Simulation summary

* silylated amorphous SiO2 at coverages of 2.1 nm⁻² for OSi(CH3)3 and 2.1 nm⁻² for OH, band of the O-H stretch of hydrogen-bonded OH bonded to Si (one mode per cell), cell covering 1.5 square nanometres: r2SCAN+rVV10 (remark: such values missed their lab check in r2SCAN+rVV10; one small patch, and a learned potential made the glass; rough for a hydrogen-bonded group) anharmonic wavenumber (Morse estimate) 3274 cm-1
* (0001) surface of β-Si3N4 bearing 6.0 NH2 and 6.0 NH per square nanometer, band of the N-H stretch of hydrogen-bonded NH bonded to two Si (one mode per cell) at the reacting site after the step N-H* + SiH3(NiPr2) → N-SiH3* + HNiPr2, cell covering 1.5 square nanometres: r2SCAN+rVV10 (remark: such values missed their lab check in r2SCAN+rVV10; the product may have lower forms; rough for a hydrogen-bonded group) anharmonic wavenumber (Morse estimate) 3223 cm-1